Calculations on CaGaSnN₃ (space group R3m, rhombohedral) with DFT (r2SCAN) yield a m*_DOS,e of 0.20 m0, a lightest principal electron mass of 0.19 m0, a largest principal value of the conduction-band effective mass tensor of 0.23 m0, a CB to CB+1 separation ΔE at the CBM k-point of 1.82 eV, a hole density-of-states effective mass of 6.07 m0 and a m_h* along the lightest direction of 0.74 m0.